We ran PET-MAD, on structures that it relaxed and DFT didn't on the (0 1 0) face of Zr$_{3}$Sc$_{3}$Bi$_{2}$N$_{4}$ in Pnnm (remark: on (010), with the saddle 1.03 eV below the gas) and found that its MLIP activation barrier E$_{a}$ for H$_{2}$O dissociation from the gas phase at MLIP-optimized geometries is 0.00 eV.